Relaxed structures from a DFT study of interstitial O near the interface of amorphous HfO2 on amorphous In2O3

They can include metastable forms and reference structures, such as a clean host or a free molecule. Learned potentials proposed many of the starting structures, and made any amorphous part.

A periodic cell (Hf40In52O159, charge +1, net moment 1 μB), relaxed in r2SCAN:
251
Lattice="11 0 0 0 11 0 0 0 26.2338" pbc="T T T"
O 10.895 9.502 0.002
O 9.527 7.158 0.23
Hf 7.736 8.183 0.177
O 5.883 9.515 0.23
Hf 5.545 5.507 0.342
O 0.004 4.551 0.41
In 1.784 5.699 0.462
In 9.861 0.265 0.592
O 1.096 0.803 0.619
O 7.757 0.932 0.733
O 3.871 6.48 0.684
O 2.751 3.678 1.005
O 2.812 9.627 1.141
In 5.781 0.385 1.378
In 0.806 2.896 1.447
In 4.442 8.37 1.445
O 3.803 1.245 1.616
O 8.716 9.42 1.592
O 6.533 7.294 1.71
O 9.943 1.989 1.898
In 10.687 8.346 1.901
In 7.982 2.914 2.028
O 5.59 4.682 2.145
O 1.357 7.144 2.078
In 2.169 0.077 2.512
O 6.137 2.076 2.614
In 4.217 3.077 2.675
O 1.056 4.684 2.903
O 8.3 4.742 3.112
O 0.273 10.082 3.159
O 5.753 10.158 3.168
O 1.395 1.883 3.348
In 7.654 9.156 3.31
In 6.595 5.993 3.464
In 2.59 6.315 3.487
O 4.191 7.654 3.452
O 9.634 7.457 3.603
In 10.227 5.409 3.659
In 10.295 1.44 3.929
O 8.285 2.039 4.061
O 3.482 4.517 4.192
In 6.419 1.001 4.52
O 2.803 10.341 4.536
O 4.347 2.058 4.59
O 6.904 7.742 4.606
In 1.565 3.581 4.671
O 10.437 3.473 4.759
In 4.676 9.129 4.883
O 8 10.489 4.854
In 0.809 9.63 5.174
O 6.408 5.089 5.403
O 0.818 5.695 5.419
O 1.777 6.821 5.438
In 8.317 3.623 5.48
O 10.761 0.502 5.706
In 8.78 7.512 5.658
In 4.832 3.758 5.807
O 9.163 5.512 5.84
In 3.288 0.888 6.036
O 5.258 10.855 6.068
O 6.704 2.461 6.172
O 10.177 8.842 6.339
O 1.848 2.624 6.465
In 9.022 10.572 6.639
O 4.656 8.049 6.735
O 1.769 8.995 6.933
In 10.652 4.949 7.242
In 6.034 6.33 7.196
O 4.211 5.246 7.256
O 4.252 2.385 7.402
O 9.61 3.019 7.39
In 2.85 6.984 7.397
O 7.555 7.864 7.356
In 0.341 1.575 7.546
O 2.045 0.106 7.551
In 6.002 1.317 7.762
O 1.609 5.113 8.015
O 7.476 10.802 8.045
In 5.891 9.254 8.264
O 10.278 6.657 8.411
O 10.238 10.963 8.375
In 2.945 3.609 8.453
O 7.369 5.081 8.586
In 0.338 8.945 8.6
O 4.675 10.938 8.909
O 1.921 7.581 9.146
In 8.35 7.03 9.164
O 5.782 7.353 9.181
In 8.639 3.326 9.298
O 1.518 2.159 9.362
O 6.613 2.308 9.542
In 2.631 0.297 9.595
O 10.469 4.264 9.725
O 9.556 8.786 9.778
In 0.83 5.917 9.855
In 8.701 10.723 9.955
O 4.021 4.164 10.134
In 6.027 4.445 10.132
O 6.633 9.782 10.421
O 1.296 9.956 10.426
O 9.355 1.712 10.619
In 5.621 0.645 10.748
In 0.316 2.867 11.055
O 7.849 4.148 11.229
O 7.919 7.166 11.225
In 5.719 7.827 11.237
O 3.657 0.975 11.302
O 3.622 7.334 11.443
O 1.629 4.663 11.514
O 0.43 7.08 11.552
O 5.76 5.726 11.809
In 1.998 8.538 11.787
In 9.652 8.202 11.888
In 3.651 5.309 11.974
O 8.939 10.223 12.077
O 6.727 1.008 12.405
In 8.226 2.478 12.384
O 0.975 1.601 12.717
O 10.193 3.663 12.796
In 7.718 5.666 12.788
In 3.086 2.089 12.947
In 0.213 5.483 13.041
O 4.37 3.639 13.142
O 5.805 8.709 13.159
In 10.483 0 13.26
O 0.142 9.047 13.318
In 7.21 10.207 13.383
O 9.466 6.734 13.471
O 3.056 9.077 13.531
O 9.248 1.555 13.986
O 7.168 3.48 14.072
O 3.996 6.056 14.201
O 1.489 4.037 14.259
O 3.644 0.999 14.597
Hf 0.102 2.662 14.594
O 6.753 5.986 14.605
Hf 4.464 8.102 14.695
Hf 5.352 4.341 14.806
O 0.778 6.509 14.789
O 8.693 9.278 14.755
In 2.209 10.44 14.812
O 0.477 0.568 15.104
O 6.884 0.403 15.167
Hf 10.436 8.059 15.164
Hf 2.408 5.536 15.55
Hf 7.922 2.268 15.591
O 9.652 3.682 15.605
O 6.103 8.421 15.82
O 1.174 8.882 15.753
O 3.554 3.868 15.932
O 3.831 9.783 16.08
Hf 4.898 0.642 16.201
O 5.886 2.658 16.224
O 9.239 6.586 16.306
O 3.314 7.228 16.321
Hf 7.128 6.873 16.433
Hf 8.086 10.148 16.537
O 9.123 0.912 16.583
O 0.868 2.468 16.59
O 5.661 5.399 16.709
O 10.065 9.495 16.947
Hf 9.388 4.778 17.277
Hf 0.072 0.777 17.398
O 8.017 3.284 17.445
O 1.725 5.091 17.392
Hf 2.273 8.572 17.396
O 6.224 10.74 17.48
O 3.655 1.213 17.628
Hf 2.549 3.149 17.651
O 7.828 8.418 17.749
O 1.537 10.461 17.884
Hf 6.22 4.034 17.996
O 0.654 7.532 18.141
O 7.635 5.653 18.238
O 4.38 3.487 18.556
O 10.591 4.487 18.791
Hf 9.919 8.651 18.815
O 8.451 10.43 18.822
O 10.075 1.582 19.036
O 1.485 1.71 18.951
Hf 6.553 9.703 19.13
O 3.169 9.071 19.218
Hf 2.915 0.191 19.378
Hf 1.196 5.862 19.375
O 5.831 7.86 19.377
O 3.146 6.281 19.587
O 2.113 3.926 19.652
O 9.058 7.21 19.897
O 4.954 10.763 19.904
Hf 0.228 2.961 20.128
O 6.123 4.502 20.082
Hf 7.143 6.426 20.207
O 10.494 9.926 20.243
Hf 8.927 0.636 20.426
Hf 4.074 3.716 20.525
Hf 4.03 7.688 20.512
O 7.194 1.83 20.591
O 0.511 7.446 20.662
O 3.666 1.745 20.781
O 7.17 10.269 21.062
O 0.277 4.945 21.193
O 1.925 10.789 21.212
O 9.572 2.522 21.333
O 8.416 5.164 21.299
Hf 5.607 0.815 21.526
O 5.485 6.675 21.534
Hf 0.85 9.132 21.724
Hf 7.442 3.515 21.829
Hf 9.891 6.562 21.836
O 1.088 2.506 21.998
O 3.194 4.759 22.013
O 7.804 7.627 21.984
O 2.793 8.086 22.043
O 5.364 2.888 22.154
O 9.325 0.152 22.366
O 10.02 8.557 22.636
O 4.258 10.953 22.73
Hf 2.461 1.085 22.834
Hf 8.046 9.586 22.871
Hf 1.307 4.476 23.02
O 6.467 4.792 23.23
O 0.628 6.482 23.238
Hf 10.233 1.82 23.273
Hf 6.517 6.81 23.385
O 6.791 0.34 23.523
O 8.209 2.795 23.504
Hf 4.45 4.405 23.63
O 6.18 8.841 23.65
O 0.805 0.637 23.822
O 3.004 2.833 23.839
O 1.183 9.072 23.805
O 9.169 6.321 23.886
O 10.741 3.695 24
O 4.582 6.438 24.023
Hf 2.655 7.343 23.987
O 2.487 5.257 24.536
Hf 5.05 10.329 24.521
Hf 10.491 7.908 24.665
O 8.608 9.056 24.792
O 3.139 0.417 24.879
O 3.567 8.912 24.912
O 9.37 1.156 25.01
Hf 7.445 1.804 25.094
In 9.412 4.8 25.336
O 4.972 3.909 25.542
O 6.868 6.591 25.461
O 5.493 1.162 25.577
O 1.322 7.446 25.597
Hf 1.821 10.049 25.597
In 3.549 2.222 25.889
O 7.854 3.642 26.193

A periodic cell (Hf40In52O159, charge +1, net moment 1 μB), relaxed in r2SCAN:
251
Lattice="11 0 0 0 11 0 0 0 26.2338" pbc="T T T"
O 10.875 9.491 0.016
O 9.534 7.14 0.25
Hf 7.73 8.14 0.211
O 5.846 9.462 0.27
O 0.006 4.559 0.4
Hf 5.625 5.439 0.359
In 1.813 5.673 0.439
In 9.841 0.24 0.604
O 1.075 0.828 0.573
O 3.92 6.395 0.598
O 7.741 0.871 0.731
O 2.746 3.659 1.006
O 2.758 9.644 1.119
In 4.323 8.299 1.336
In 5.76 0.329 1.399
In 0.778 2.909 1.429
O 3.796 1.234 1.613
O 6.562 7.17 1.678
O 8.672 9.317 1.686
O 9.905 1.987 1.865
In 10.716 8.295 1.892
In 7.945 2.876 2.043
O 1.469 7.161 2.037
O 5.602 4.588 2.156
In 2.128 0.125 2.447
O 6.12 2.002 2.639
In 4.217 3.017 2.724
O 1.077 4.673 2.913
O 8.37 4.727 3.018
O 0.166 10.188 3.059
O 1.343 1.892 3.302
O 4.228 7.579 3.345
O 5.675 10.151 3.257
In 6.65 5.893 3.438
In 7.522 9.109 3.365
In 2.587 6.23 3.492
In 10.247 5.331 3.719
O 10.003 7.442 3.766
In 10.245 1.358 3.865
O 8.234 1.968 4.079
O 3.482 4.422 4.242
O 2.68 10.541 4.511
In 6.362 0.916 4.574
O 7.157 7.534 4.59
O 4.363 1.954 4.671
O 10.371 3.36 4.711
In 1.539 3.495 4.687
In 4.34 9.074 4.827
O 7.938 10.397 4.943
In 0.721 9.697 5.045
O 6.421 4.923 5.34
O 2.271 8.297 5.387
In 8.329 3.514 5.548
O 0.676 5.318 5.504
O 2.214 6.857 5.518
O 10.67 0.488 5.699
In 9.026 7.482 5.692
In 4.828 3.662 5.86
O 9.07 5.447 5.932
In 3.21 0.825 6.159
O 6.694 2.339 6.238
O 5.121 10.649 6.178
O 1.831 2.522 6.48
O 10.399 8.885 6.497
O 4.738 7.875 6.625
In 8.977 10.518 6.701
In 6.249 6.292 7.015
O 7.664 7.919 7.249
In 10.642 4.918 7.328
O 9.584 2.99 7.416
O 4.452 5.13 7.388
O 4.199 2.294 7.484
In 3.072 6.745 7.483
In 0.316 1.541 7.556
O 1.872 10.858 7.6
In 5.993 1.323 7.889
In 5.779 9.287 7.929
O 1.721 5.101 8.105
O 7.407 10.749 8.108
O 10.126 0.051 8.417
O 10.229 6.652 8.429
In 2.955 3.534 8.594
O 7.386 5.157 8.588
In 0.343 9.17 8.611
O 1.862 7.755 8.775
O 4.698 10.901 9.008
O 5.927 7.586 9.139
In 8.308 7.163 9.159
In 8.649 3.397 9.335
O 1.505 2.118 9.377
In 2.644 0.27 9.597
O 6.611 2.383 9.592
O 10.53 4.287 9.665
In 0.842 6.058 9.799
O 9.551 8.871 9.767
In 8.628 10.791 10.028
In 6.031 4.545 10.111
O 4.045 4.175 10.208
O 1.297 9.974 10.473
O 9.338 1.794 10.646
O 6.682 9.985 10.833
In 5.581 0.783 10.86
In 0.33 2.909 11.054
O 7.85 4.266 11.243
O 7.913 7.295 11.233
In 5.684 7.984 11.196
O 3.601 1.082 11.312
O 3.557 7.404 11.275
O 1.633 4.75 11.479
O 0.446 7.155 11.502
O 5.739 5.869 11.744
In 9.673 8.278 11.875
In 1.989 8.603 11.887
In 3.657 5.4 11.987
O 9.018 10.307 12.099
In 8.252 2.601 12.418
O 6.714 1.196 12.5
O 0.972 1.647 12.73
O 10.216 3.716 12.785
In 7.673 5.819 12.77
In 3.064 2.191 12.994
In 0.223 5.533 13.003
O 4.406 3.705 13.138
O 5.813 8.699 13.198
In 10.508 0.043 13.305
O 0.191 9.081 13.316
In 7.186 10.269 13.252
O 9.486 6.789 13.445
O 3.11 9.102 13.562
O 9.275 1.621 14.001
O 7.197 3.561 14.13
O 1.535 4.045 14.223
O 3.973 6.11 14.172
O 3.654 1.035 14.596
Hf 0.119 2.702 14.601
O 6.697 6.073 14.59
Hf 4.517 8.13 14.733
O 8.717 9.312 14.703
Hf 5.372 4.37 14.813
O 0.783 6.52 14.767
In 2.24 10.467 14.84
O 6.894 0.409 15.145
O 0.502 0.597 15.121
Hf 10.435 8.085 15.154
Hf 2.415 5.564 15.54
Hf 7.932 2.27 15.593
O 9.676 3.711 15.614
O 1.193 8.89 15.743
O 3.566 3.901 15.928
O 6.156 8.474 15.862
O 3.86 9.8 16.09
Hf 4.922 0.667 16.196
O 5.894 2.667 16.231
O 9.234 6.595 16.287
O 3.336 7.233 16.342
Hf 7.144 6.889 16.448
Hf 8.078 10.137 16.491
O 9.129 0.903 16.577
O 0.877 2.496 16.593
O 5.685 5.409 16.712
O 10.056 9.47 16.914
Hf 9.398 4.792 17.28
Hf 0.077 0.801 17.395
O 8.035 3.29 17.446
O 1.722 5.107 17.381
Hf 2.267 8.572 17.399
O 6.246 10.772 17.479
O 3.658 1.226 17.622
Hf 2.559 3.17 17.647
O 7.846 8.425 17.759
O 1.528 10.47 17.876
Hf 6.237 4.036 17.999
O 0.648 7.539 18.137
O 7.647 5.662 18.243
O 4.391 3.498 18.551
O 10.597 4.493 18.792
Hf 9.904 8.664 18.803
O 8.469 10.434 18.82
O 1.489 1.722 18.945
O 10.076 1.591 19.039
Hf 6.567 9.717 19.12
O 3.17 9.09 19.208
Hf 2.92 0.203 19.367
Hf 1.199 5.869 19.372
O 5.84 7.874 19.364
O 2.122 3.936 19.643
O 3.142 6.308 19.571
O 9.06 7.224 19.903
O 4.961 10.768 19.9
Hf 0.231 2.965 20.128
O 6.135 4.499 20.082
Hf 7.147 6.433 20.209
O 10.494 9.929 20.243
Hf 8.936 0.632 20.431
Hf 4.085 3.713 20.522
Hf 4.032 7.707 20.499
O 7.201 1.828 20.597
O 0.514 7.444 20.661
O 3.669 1.745 20.779
O 7.177 10.266 21.064
O 0.279 4.939 21.191
O 1.926 10.792 21.205
O 9.578 2.517 21.344
O 8.425 5.162 21.292
Hf 5.614 0.812 21.523
O 5.483 6.681 21.506
Hf 0.845 9.135 21.715
Hf 7.447 3.517 21.833
Hf 9.898 6.557 21.834
O 1.089 2.498 21.995
O 3.192 4.75 21.998
O 7.802 7.617 21.997
O 2.794 8.105 22.033
O 5.369 2.885 22.152
O 9.326 0.145 22.377
O 10.016 8.55 22.638
O 4.262 10.951 22.729
Hf 2.465 1.086 22.823
Hf 8.049 9.577 22.881
Hf 1.31 4.465 23.013
O 6.462 4.803 23.211
O 0.652 6.481 23.216
Hf 10.232 1.813 23.282
Hf 6.483 6.822 23.376
O 6.791 0.341 23.534
O 8.204 2.796 23.518
Hf 4.445 4.408 23.622
O 6.166 8.851 23.643
O 0.811 0.625 23.825
O 3.002 2.833 23.827
O 1.17 9.068 23.802
O 9.211 6.299 23.895
O 10.747 3.684 24.003
O 4.553 6.452 23.959
Hf 2.636 7.34 23.971
O 2.491 5.248 24.524
Hf 5.036 10.326 24.523
Hf 10.482 7.886 24.667
O 8.591 9.027 24.804
O 3.141 0.425 24.869
O 3.547 8.909 24.93
O 9.365 1.153 25.02
Hf 7.434 1.781 25.098
In 9.401 4.772 25.34
O 6.873 6.571 25.429
O 4.989 3.883 25.516
O 5.489 1.128 25.601
O 1.305 7.421 25.589
Hf 1.784 10.082 25.558
In 3.554 2.228 25.886
O 7.811 3.639 26.204

A periodic cell (Hf40In52O159, charge +1, net moment 1 μB), relaxed in r2SCAN:
251
Lattice="11 0 0 0 11 0 0 0 26.2338" pbc="T T T"
O 10.882 9.508 0.015
O 9.54 7.139 0.243
Hf 7.731 8.13 0.215
O 5.827 9.44 0.295
Hf 5.7 5.429 0.353
O 0.001 4.591 0.481
In 1.854 5.682 0.506
O 3.979 6.377 0.502
In 9.821 0.242 0.616
O 1.07 0.856 0.572
O 7.731 0.895 0.743
O 2.74 3.682 1
O 2.753 9.719 1.089
In 4.206 8.274 1.28
In 5.741 0.333 1.407
In 0.79 2.906 1.424
O 3.802 1.28 1.607
O 6.66 7.077 1.635
O 8.698 9.347 1.663
O 9.93 1.978 1.885
In 10.78 8.336 1.886
O 1.588 7.266 1.999
In 7.955 2.853 2.064
O 5.632 4.571 2.143
In 2.14 0.165 2.457
O 6.128 2.004 2.657
In 4.213 3.067 2.72
O 1.122 4.804 2.953
O 8.331 4.687 3.086
O 0.244 10.18 3.118
O 1.419 1.972 3.309
O 4.298 7.542 3.284
In 7.521 9.154 3.323
O 5.686 10.188 3.267
In 6.592 5.906 3.446
In 10.229 5.313 3.623
In 2.437 6.443 3.703
O 10.094 7.425 3.711
In 10.327 1.382 3.897
O 8.298 1.956 4.093
O 3.566 4.529 4.227
O 7.218 7.552 4.51
O 2.739 10.57 4.495
In 6.406 0.932 4.563
O 4.385 1.994 4.656
O 10.474 3.397 4.69
In 1.614 3.615 4.707
In 4.311 9.059 4.769
O 7.952 10.378 4.944
In 0.894 9.623 5.105
O 2.321 8.009 5.226
O 6.553 4.967 5.401
In 8.423 3.566 5.513
In 9.048 7.517 5.593
O 10.724 0.467 5.707
O 1.337 5.558 5.665
In 4.919 3.688 5.811
O 9.382 5.499 5.792
In 3.248 0.895 6.132
O 6.774 2.362 6.213
O 5.128 10.664 6.167
O 4.763 7.832 6.493
O 10.452 8.87 6.499
O 1.847 2.663 6.554
In 9.001 10.523 6.678
In 2.87 6.588 6.803
In 6.197 6.326 7.073
In 10.872 5.024 7.201
O 7.76 7.814 7.206
O 4.369 5.149 7.26
O 4.267 2.342 7.438
O 9.69 3.123 7.394
In 0.334 1.55 7.536
O 1.895 10.934 7.491
In 6.036 1.317 7.827
In 5.639 9.298 7.88
O 7.397 10.697 8.092
O 1.789 5.262 8.268
O 2.196 8.098 8.273
O 10.114 0.05 8.415
In 2.96 3.547 8.52
O 10.439 6.753 8.501
O 7.399 5.154 8.599
In 0.148 9.072 8.624
O 3.201 8.82 8.738
O 4.703 10.982 8.953
In 8.311 7.145 9.141
O 5.997 7.617 9.08
In 8.674 3.409 9.296
O 1.518 2.094 9.38
In 2.601 0.173 9.526
O 6.643 2.378 9.545
O 10.529 4.224 9.759
O 9.426 8.873 9.8
In 0.793 5.862 9.971
In 8.564 10.806 10.03
In 6.026 4.488 10.114
O 4.04 4.084 10.202
O 1.221 9.826 10.355
O 9.3 1.781 10.624
In 5.527 0.813 10.785
O 6.587 9.983 10.859
In 0.316 2.775 11.096
In 5.627 7.962 11.136
O 7.89 7.25 11.223
O 3.462 7.375 11.198
O 3.541 0.903 11.303
O 7.828 4.257 11.251
O 0.404 7.13 11.515
O 1.63 4.689 11.591
O 5.692 5.865 11.7
In 9.614 8.261 11.903
In 1.926 8.598 11.911
In 3.638 5.374 11.977
O 8.922 10.287 12.116
O 6.628 1.24 12.45
In 8.229 2.586 12.407
O 1.027 1.669 12.797
O 10.188 3.666 12.796
In 7.623 5.808 12.768
In 3.094 2.119 12.928
O 4.378 3.675 13.133
In 0.171 5.487 13.072
O 5.771 8.626 13.165
In 7.022 10.285 13.164
O 0.159 9.029 13.322
O 9.447 6.759 13.469
O 3.091 9.069 13.552
In 10.165 10.815 13.687
O 9.219 1.62 14.013
O 7.164 3.525 14.141
O 3.944 6.089 14.162
O 1.448 4.086 14.307
O 3.651 1.003 14.581
Hf 0.117 2.652 14.579
O 6.653 6.04 14.591
Hf 4.498 8.103 14.735
O 8.77 9.358 14.681
Hf 5.343 4.331 14.818
O 0.772 6.524 14.801
In 2.213 10.462 14.794
O 6.858 0.362 15.114
O 0.468 0.561 15.164
Hf 10.436 8.018 15.214
Hf 7.904 2.246 15.606
O 9.647 3.658 15.627
Hf 2.405 5.539 15.555
O 1.177 8.902 15.74
O 6.182 8.467 15.815
O 3.547 3.872 15.93
O 3.835 9.777 16.074
Hf 4.894 0.641 16.196
O 5.868 2.63 16.239
O 9.192 6.552 16.285
O 3.333 7.222 16.345
Hf 7.113 6.855 16.462
Hf 8.032 10.093 16.501
O 9.103 0.848 16.564
O 0.87 2.467 16.595
O 5.659 5.375 16.719
O 10.013 9.394 16.917
Hf 9.371 4.746 17.281
Hf 0.059 0.797 17.419
O 1.716 5.084 17.391
Hf 2.261 8.573 17.39
O 8.008 3.248 17.467
O 6.226 10.753 17.48
O 3.624 1.192 17.62
Hf 2.538 3.147 17.657
O 7.801 8.394 17.76
O 1.479 10.447 17.911
Hf 6.214 4.006 18.013
O 0.641 7.515 18.101
O 7.624 5.631 18.246
O 4.374 3.455 18.559
O 10.582 4.478 18.786
Hf 9.915 8.646 18.831
O 8.459 10.409 18.818
O 10.046 1.598 19.04
O 1.468 1.711 18.959
Hf 6.551 9.706 19.135
O 3.164 9.088 19.196
Hf 2.902 0.191 19.384
Hf 1.185 5.857 19.361
O 5.817 7.869 19.358
O 2.108 3.925 19.648
O 3.121 6.308 19.558
O 9.032 7.22 19.9
O 4.951 10.763 19.912
Hf 0.213 2.962 20.141
O 6.111 4.486 20.084
Hf 7.128 6.422 20.206
O 10.482 9.939 20.254
Hf 8.925 0.621 20.438
Hf 4.072 3.693 20.531
Hf 4.01 7.702 20.494
O 7.192 1.822 20.601
O 0.476 7.458 20.616
O 3.644 1.73 20.8
O 7.175 10.261 21.068
O 0.263 4.936 21.185
O 1.909 10.784 21.215
O 8.413 5.154 21.282
O 9.567 2.51 21.355
Hf 5.614 0.802 21.544
O 5.465 6.679 21.483
Hf 0.836 9.123 21.721
Hf 7.436 3.513 21.84
Hf 9.887 6.55 21.833
O 1.071 2.495 22.006
O 3.181 4.744 21.988
O 7.791 7.61 22.001
O 2.771 8.107 22.024
O 5.359 2.873 22.157
O 9.321 0.146 22.388
O 10.008 8.542 22.631
O 4.251 10.936 22.734
Hf 2.466 1.091 22.824
Hf 8.049 9.575 22.892
Hf 1.308 4.467 23.02
O 6.444 4.814 23.191
O 0.678 6.494 23.174
Hf 10.224 1.819 23.296
Hf 6.445 6.836 23.358
O 6.78 0.353 23.53
O 8.201 2.807 23.526
Hf 4.431 4.419 23.624
O 6.158 8.865 23.641
O 0.812 0.629 23.847
O 2.993 2.841 23.821
O 1.155 9.07 23.81
O 9.258 6.284 23.892
O 4.523 6.47 23.909
O 10.758 3.683 24.038
Hf 2.613 7.337 23.979
O 2.49 5.242 24.521
Hf 5.029 10.326 24.536
Hf 10.48 7.885 24.671
O 8.598 9.03 24.801
O 3.15 0.456 24.86
O 3.522 8.922 24.939
O 9.35 1.158 25.03
Hf 7.424 1.803 25.109
In 9.426 4.797 25.379
O 6.888 6.584 25.379
O 5.017 3.873 25.498
Hf 1.764 10.141 25.533
O 5.493 1.12 25.607
O 1.28 7.373 25.586
In 3.568 2.252 25.884
O 7.813 3.668 26.223

A periodic cell (Hf40In52O159, charge +2), relaxed in r2SCAN:
251
Lattice="11 0 0 0 11 0 0 0 26.2338" pbc="T T T"
O 10.904 9.526 0.024
Hf 7.729 8.19 0.219
O 5.848 9.53 0.243
Hf 5.521 5.576 0.286
O 9.526 7.198 0.278
O 1.083 0.87 0.548
O 10.963 4.613 0.464
O 3.838 6.546 0.528
In 9.822 0.258 0.604
In 1.787 5.733 0.638
O 7.745 0.894 0.707
O 2.715 3.732 0.981
O 2.779 9.694 1.121
In 5.748 0.408 1.366
In 0.774 2.91 1.356
In 4.356 8.365 1.433
O 3.795 1.331 1.568
O 6.467 7.288 1.641
O 8.681 9.402 1.667
O 9.917 2.012 1.85
In 10.714 8.423 1.928
In 7.957 2.935 1.999
O 5.551 4.71 2.068
O 1.492 7.325 2.122
In 2.141 0.206 2.426
O 6.127 2.104 2.566
In 4.202 3.155 2.649
O 1.06 4.913 2.907
O 8.239 4.793 3.002
O 0.216 10.266 3.117
O 5.654 10.237 3.205
O 1.398 2.038 3.263
In 7.5 9.231 3.331
In 6.487 6.009 3.424
O 4.265 7.553 3.408
In 10.138 5.395 3.559
O 9.966 7.497 3.699
In 2.384 6.532 3.843
In 10.297 1.456 3.866
O 8.267 2.063 4.037
O 3.503 4.572 4.182
O 2.772 10.6 4.385
In 6.409 1.02 4.509
O 7.123 7.64 4.512
O 4.448 2.107 4.557
O 10.436 3.486 4.666
In 1.567 3.689 4.658
In 4.282 9.098 4.855
O 7.91 10.469 4.942
In 0.857 9.707 5.11
O 2.271 8.117 5.341
O 6.458 5.071 5.388
In 8.328 3.636 5.478
O 1.306 5.649 5.614
In 8.947 7.569 5.61
O 10.602 0.552 5.678
O 9.269 5.544 5.684
In 4.841 3.804 5.787
In 3.31 1.005 5.925
O 6.732 2.433 6.19
O 5.132 10.764 6.153
O 1.813 2.542 6.391
O 10.388 8.887 6.476
O 4.652 7.97 6.646
In 8.989 10.536 6.688
O 1.771 10.874 6.93
In 2.676 6.742 7.029
In 10.768 5.03 7.051
In 6.056 6.388 7.113
O 7.63 7.893 7.209
O 4.229 5.243 7.252
O 4.241 2.38 7.362
O 9.63 3.159 7.385
In 0.241 1.639 7.478
In 6.006 1.363 7.799
In 5.695 9.366 7.918
O 2.105 9.996 7.998
O 1.579 4.917 8.135
O 7.406 10.766 8.114
O 10.191 0.045 8.397
O 10.169 6.529 8.427
In 2.959 3.496 8.524
O 7.31 5.155 8.584
In 0.241 8.976 8.643
O 1.74 7.509 8.718
O 4.666 0.005 8.993
In 8.247 7.133 9.114
O 5.934 7.648 9.109
O 1.525 1.972 9.295
In 8.675 3.454 9.319
O 6.626 2.386 9.536
O 9.467 8.835 9.746
In 2.617 0.186 9.78
In 0.79 5.879 9.816
O 10.491 4.209 9.925
In 8.646 10.795 10.006
In 6.012 4.467 10.116
O 4.028 4.073 10.181
O 1.234 9.847 10.531
O 9.301 1.768 10.62
In 5.584 0.846 10.799
O 6.607 9.988 10.873
In 0.332 2.736 11.092
O 7.871 7.272 11.211
In 5.643 7.965 11.158
O 7.812 4.229 11.275
O 3.526 7.38 11.283
O 3.619 1.01 11.405
O 1.658 4.666 11.534
O 0.383 7.054 11.48
O 5.695 5.849 11.688
In 9.639 8.222 11.856
In 1.91 8.491 11.931
In 3.645 5.34 11.96
O 8.978 10.251 12.086
In 8.277 2.566 12.428
O 6.686 1.223 12.474
In 7.623 5.805 12.729
O 1.011 1.587 12.775
O 10.21 3.62 12.855
In 3.053 2.177 13.037
In 0.196 5.445 12.983
O 4.443 3.651 13.124
O 5.789 8.622 13.189
In 7.083 10.265 13.152
O 0.17 8.945 13.333
O 9.448 6.716 13.44
O 3.067 9.008 13.583
In 10.243 10.777 13.639
O 9.25 1.551 14.032
O 3.925 6.051 14.145
O 7.213 3.45 14.199
O 1.545 3.977 14.241
O 6.628 5.977 14.546
O 3.665 0.963 14.609
Hf 0.134 2.612 14.574
Hf 4.467 8.032 14.696
O 8.804 9.333 14.657
Hf 5.384 4.247 14.818
O 0.774 6.424 14.775
In 2.225 10.426 14.803
O 6.898 0.302 15.123
O 0.498 0.532 15.176
Hf 10.406 7.909 15.164
Hf 2.421 5.467 15.532
Hf 7.945 2.16 15.632
O 9.689 3.561 15.677
O 6.204 8.4 15.715
O 1.117 8.88 15.778
O 3.585 3.812 15.922
O 3.829 9.72 16.107
Hf 4.925 0.607 16.209
O 9.153 6.422 16.218
O 5.894 2.555 16.258
O 3.329 7.171 16.324
Hf 7.12 6.753 16.41
Hf 8.061 10.018 16.484
O 9.176 0.735 16.595
O 0.946 2.463 16.584
O 5.689 5.298 16.714
O 9.905 9.013 16.945
Hf 9.384 4.686 17.302
Hf 0.119 0.846 17.44
O 1.791 5.043 17.4
Hf 2.336 8.563 17.383
O 8.036 3.175 17.497
O 6.284 10.751 17.488
O 3.621 1.114 17.623
Hf 2.598 3.115 17.668
O 7.573 8.357 17.664
Hf 6.259 3.956 18.038
O 1.36 10.355 18.002
O 0.779 7.453 18.122
O 7.65 5.595 18.247
O 4.43 3.378 18.572
O 10.637 4.47 18.781
O 8.562 10.261 18.827
O 10.067 1.604 19.03
O 1.502 1.689 18.966
Hf 10.177 8.628 18.971
Hf 6.594 9.684 19.139
O 3.199 9.057 19.203
Hf 2.933 0.159 19.419
Hf 1.266 5.825 19.36
O 5.834 7.87 19.435
O 3.198 6.269 19.608
O 2.16 3.896 19.651
O 9.051 7.278 19.849
O 4.983 10.741 19.915
Hf 0.248 2.959 20.146
O 6.137 4.492 20.09
Hf 7.157 6.425 20.216
Hf 8.963 0.591 20.427
O 10.56 10.004 20.368
Hf 4.112 3.68 20.539
O 7.228 1.817 20.574
O 0.475 7.526 20.59
Hf 4.043 7.685 20.556
O 3.673 1.712 20.803
O 7.219 10.264 21.052
O 0.318 4.964 21.17
O 1.983 10.75 21.244
O 9.604 2.505 21.336
O 8.464 5.163 21.263
Hf 5.655 0.793 21.542
O 5.503 6.664 21.544
Hf 7.484 3.505 21.816
Hf 9.912 6.572 21.846
Hf 0.893 9.133 21.81
O 1.112 2.501 21.998
O 3.226 4.747 21.986
O 7.836 7.607 21.982
O 5.402 2.866 22.145
O 2.788 8.058 22.085
O 9.314 0.167 22.388
O 10.03 8.556 22.665
O 4.283 10.941 22.728
Hf 2.513 1.097 22.827
Hf 8.066 9.587 22.892
Hf 1.343 4.482 23.017
O 6.501 4.797 23.192
O 0.653 6.495 23.193
Hf 10.263 1.811 23.278
Hf 6.551 6.812 23.398
O 6.803 0.336 23.5
O 8.245 2.797 23.494
Hf 4.476 4.423 23.611
O 6.189 8.844 23.636
O 0.841 0.592 23.796
O 3.029 2.85 23.815
O 9.204 6.307 23.89
O 1.178 9.038 23.873
O 10.788 3.684 24.017
O 4.625 6.444 24.043
Hf 2.657 7.32 24.066
O 2.523 5.25 24.496
Hf 5.059 10.327 24.533
Hf 10.48 7.894 24.711
O 8.602 9.057 24.811
O 3.166 0.462 24.863
O 3.546 8.944 24.93
O 9.395 1.151 25.005
Hf 7.461 1.797 25.083
In 9.421 4.77 25.319
O 6.93 6.586 25.441
O 4.995 3.927 25.515
O 5.508 1.173 25.551
O 1.268 7.342 25.625
Hf 1.809 10.136 25.559
In 3.578 2.285 25.863
O 7.876 3.608 26.155
